| formula | space group | functional | remark | bulk modulus [GPa] |
|---|---|---|---|---|
| SrPtSO<sub>6</sub> | P312 | BEEF-vdW | - | 111 |
| LiNi2IO6 | R3 | SevenNet-0 (machine-learned potential) | - | 75 |
| Ta<sub>10</sub>AgAu | C2/m | EAM (force field) | - | 173 |
| Nb4TiN5 | Amm2 | DFT-PBEsol | - | 322 |
| Co<sub>3</sub>NiGeSi<sub>3</sub> | R3 | DFT-PBEsol | - | 218 |
| Mg<sub>4</sub>CuAg<sub>2</sub> | R-3m | SevenNet-0 (machine-learned potential) | - | 49 |
| K<sub>2</sub>Li<sub>2</sub>ZrSe<sub>4</sub> | C2/m | DFT-PBEsol | - | 33 |
| Li<sub>2</sub>Mg<sub>2</sub>InGaO<sub>6</sub> | C2 | SevenNet-l3i5 (machine-learned potential) | - | 133 |
| CaGeSeO<sub>6</sub> | P312 | DFT-PBEsol | - | 121 |
| MgTiZr<sub>2</sub>C | P4/mmm | DFT-PBEsol | - | 130 |
| Cu<sub>3</sub>TaSe<sub>3</sub>Te | R3m | DFT-PBEsol | - | 40 |
| HfZr<sub>3</sub>Sn<sub>2</sub>N<sub>2</sub> | P3m1 | MACE-MPA-0 (machine-learned potential) | - | 164 |
| Rh<sub>2</sub>Ni<sub>2</sub>Mg<sub>3</sub>In | Fmmm | MACE-MPA-0 (machine-learned potential) | - | 110 |
| ordered Sn<sub>0.5</sub>Ge<sub>0.5</sub>Se<sub>2</sub> | P-42c | PET-OMat-S (machine-learned potential) | - | 20 |
| Mn<sub>5</sub>Ru | Cmmm | DFT-r2SCAN | doubtful: it relaxed to a cell whose proportions differ from the given one's by over 8% | 105 |
| TaTiMo<sub>2</sub> | Cmmm | EAM (force field) | - | 198 |